Calculated properties

Crystal  Space group  Case  observed  Method  Result
Li-Ag-Sn compound Li₃Ag₃Sn₂  Pmm2  -2% (001) biaxial strain  -  PET-OMAD-S (machine-learned potential)  average volume per atom 17 Å³ per atom
bismuth antimonide Bi₃Sb  Pm  -  -  GGA-PBEsol  cell length a 4.644 Å; lattice parameter b 4.481 Å; unit-cell edge length c 6.453 Å; density 9.272 g/cc; average distance from each atom to its closest neighbor 3.023 Å; lattice parameter β (conventional cell) 93.05 °
h-BN  P6₃/mmc  sheared by +3.6% between the [11̄00] and [112̄0] axes  unstrained BN (hexagonal, P63/mmc): band gap 5.95 eV (single crystal, direct)  rev-vdW-DF2  computed band gap 3.5 eV
BiSb₃S₂Te₄  Cm  uniaxial strain ∥ [100]: +1.6%, transverse dimensions constant  -  PBE+D3(BJ)  energy difference ΔE with respect to the unstrained lattice 0.985 meV atom⁻¹; σ (uniaxial, tension positive) 0.687 GPa
vanadium palladium germanide VPdGe  P4/nmm  -  -  GGA-PBEsol  formation energy from the elements -0.3 eV/atom
chromium manganese selenide CrMnSe₂  Imm2  at the lattice parameters of CrMnTe₂  -  GGA-PBE  magnetic moment per atom 2.1 μB/atom
calcium magnesium telluride CaMgTe₄  P2₁/c  -  -  LAK  computed band gap 1.9 eV
ordered Sn₀.₂₅Ge₀.₇₅O₂  P3m1  -  -  GGA-PBE  density 2.776 g/cc; average distance from each atom to its closest neighbor 1.747 Å; cell length a 5.790 Å; unit-cell edge length c 9.573 Å; mean Ge-site bond distance (CN = 4) 1.740 Å